Simulation summary

Formula & System & Method & Remark & Reactant complex energy with respect to the isolated molecule and the empty glass [eV] \\
\hline
organosilicate glass (SiCOH) with two methyl groups to three Si (modelled as Si27C18O45H54) & reaction Si-CH3 + H2O → Si-OH + CH4 of one molecule with one Si-CH3 bond, at one 1.84 Å bond picked for a low product, with the attacked Si bonded to 3 O and 1 C, and the leaving C to 3 H and 1 Si at angles of 107°, 112° and 113° to the bond & r2SCAN+rVV10 & not checked against measurements; the glass is a bond-switching model & -0.24 \\